Calculations on Pt2CuGa (space group I4/mmm, #139) with DFT-r2SCAN yield a calculated bandgap energy of 0.0 eV.
Calculations on ScGaP2 (space group R3m, #160) with DFT-HSE06 yield a calculated bandgap energy of 0.6 eV.
Calculations on ScAl (space group Cmcm) with DFT-r2SCAN yield a calculated bandgap energy of 0.0 eV.
Calculations on Nd6Ti8O25 (space group P-1, #2) with DFT-HSE06 (remark: 4f levels left out) yield a calculated bandgap energy of 3.9 eV.
With r²SCAN+rVV10, we obtain for Cs2AgI5 (space group Pm, #6) a calculated bandgap energy of 1.4 eV.
Calculations on mercury tungstate (HgWO4) (space group C2/c, #15) with DFT-r2SCAN yield a calculated bandgap energy of 2.7 eV.
Calculations on Ga(NH3)F3 (space group Aem2, #39) with DFT-HSE06 yield a calculated bandgap energy of 7.7 eV.
Calculations on HgZn3Se4 (space group Pmm2, #25) with DFT-HSE06 yield a calculated bandgap energy of 1.4 eV.